Within M06-2X, Br6PdSe2 (No. 2) (at 3 GPa) is found to have a theoretical band-gap energy of 4.38 eV.